Calculated properties

r²SCAN+rVV10 gives a neutral Cr antisite on the Cu site (Cr_Cu) in cubic cupric chromite (28-atom host supercell, chemical potentials taken from the elemental phases) an E_f of -2.29 eV.
r2SCAN predicts that neutral H at an interstitial site (H_i) in orthorhombic Zr5Ge3 (space group Fmmm) (32-atom supercell, Ge-rich conditions) has an E_f of -1.18 eV.
OFR2 predicts that a neutral H interstitial in Ca2RhPd (space group Fm-3m) (32-atom cell, from the pure elements) (remark: doubtful: it includes the strain energy of another functional's geometry) has an E_f of -0.82 eV.
rVV10 predicts that the neutral Sn vacancy (V_Sn) (next to 6 S) in trigonal HfSnS2Te2 (space group P3m1) (36-atom host supercell, chemical potentials taken from the elemental phases) has an E_f of 5.28 eV.
HSE06 gives the neutral Pd vacancy (V_Pd) in rhombohedral CoPdO3 (space group R-3) (40-atom host supercell, chemical potentials taken from the elemental phases) (remark: doubtful: it includes the strain energy of another functional's geometry) an E_f of -1.20 eV.
MACE-MPA-0 (machine-learned potential) gives the neutral O vacancy (V_O) (site 1 of 3) in monoclinic LaTeO4F (space group C2/m) (28-atom host supercell, chemical potentials taken from the elemental phases) an E_f of 0.77 eV.
PET-OMat-S (machine-learned potential) predicts that a neutral Al vacancy (site 1 of 2) in ZrInAl2 (space group I-4m2) (36-atom cell, from the pure elements) has an E_f of 1.77 eV.
rev-vdW-DF2 predicts that a neutral Mo vacancy in WMoGe2Si2 (space group Amm2) (36-atom cell, from the pure elements) (remark: doubtful: it includes the strain energy of another functional's geometry) has an E_f of 2.33 eV.
HSE06 predicts that a neutral Se vacancy (site 2 of 2) in CsRbLi2Se2 (space group P4mm) (48-atom cell, from the pure elements) (remark: doubtful: it includes the strain energy of another functional's geometry) has an E_f of 4.76 eV.
optB88-vdW predicts that the neutral Se vacancy (V_Se) (site 1 of 4) in rhombohedral Sc2GeSe4 (space group R3m) (28-atom host supercell, chemical potentials taken from the elemental phases) (remark: doubtful: it includes the strain energy of another functional's geometry) has an E_f of 2.26 eV.
PBEsol predicts that the neutral Sn vacancy (V_Sn) in trigonal URuSn (space group P31m) (27-atom host supercell, chemical potentials taken from the elemental phases) has an E_f of 1.37 eV.
PBEsol gives the neutral Pb vacancy (V_Pb) (site 4 of 4) in monoclinic Pb4SnSe4Te (space group Cm) (30-atom host supercell, chemical potentials taken from the elemental phases) an E_f of 1.71 eV.